a-InGaZnO4 (low density, 5.24 g/cc), In atom (with a share of the trapped electrons; neighbours O at 2.15, 2.26 and 2.30 Å; nearest metal In at 2.97 Å; 2.27 Å from the defect) at an O vacancy holding one H (charge -1; as H on metal; the missing O was bonded to 2 In and 2 Zn; nearest metals Zn at 2.1 Å, In at 2.2 Å, In at 2.3 Å, Zn at 2.3 Å and Ga at 3.4 Å) by HSE06 on r²SCAN geometries (remark: such values missed their lab check, which had only other elements; a learned potential made the glass; it may ionize in a larger cell; metals trap two of the electrons, and in HSE06 such forms are almost never as stable as charge +1; the sign means little, as η is near 1) → ¹¹⁵In nuclear quadrupole coupling constant (C_Q) 376 MHz, η_Q 0.92
amorphous In-Ga-Zn oxide (In:Ga:Zn = 1:2:1), In atom (bonded to 5 O; to 6 O without the defect; 2.87 Å from the defect) at an O vacancy (charge +2; the missing O was bonded to 1 In, 1 Ga and 1 Zn; nearest metals Zn at 2.1 Å, Ga at 2.7 Å, In at 2.9 Å, Zn at 3.4 Å and Ga at 3.5 Å) by LAK on r²SCAN geometries (remark: such values missed their lab check, which had only other elements; a learned potential made the glass; includes a lasting rearrangement of the glass) → ¹¹⁵In nuclear quadrupole coupling constant (C_Q) 357 MHz